| formula | theory | remark | insulator density [g/cm³] | insulator's optical permittivity |
|---|---|---|---|---|
| a-Si0.9Al0.1O0.43N1.01 gate dielectric on GaN | r2SCAN meta-GGA | a learned potential made the glass | 2.609 | 3.268 |
| a-B2Si2O7 gate dielectric on GaN | r2SCAN meta-GGA | a learned potential made the glass | 1.890 | 2.024 |
| amorphous Ge0.7Ga0.3O1.85 on 4H-SiC | r2SCAN meta-GGA | a learned potential made the glass | 3.868 | 2.714 |
| a-Si0.6Zr0.4O1.71N0.19 gate dielectric on 4H-SiC | r2SCAN meta-GGA | a learned potential made the glass | 3.388 | 3.120 |
| a-Ta0.9Sn0.1O2.45 gate dielectric on 4H-SiC | r2SCAN meta-GGA | a learned potential made the glass | 6.741 | 3.828 |
| a-Y0.6Zr0.4O1.7 gate dielectric on GaN | r2SCAN meta-GGA | a learned potential made the glass | 5.171 | 4.077 |
| a-Ba0.5Ge0.5O1.09N0.27 gate dielectric on GaN | r2SCAN meta-GGA | a learned potential made the glass | 4.748 | 3.247 |
| a-Al0.6Er0.4O1.5 gate dielectric on Si | r2SCAN meta-GGA | a learned potential made the glass; this method failed its lab check | 5.586 | 3.101 |